{"compound": "clean Ir(111)", "system": "surface Ir atom (bonded to 9 Ir, and to C of the adsorbate; 0.1 Å above the adsorbate-free surface's top heavy atom; one of 3 alike) beside intact adsorbed CF, θ = 0.98 nm⁻²", "method": "r2SCAN+rVV10", "shortest Ir–Ir bond [Å]": 2.66, "longest Ir–Ir bond length [Å]": 2.81, "Ir–C bond length to the adsorbate [Å]": 2.00}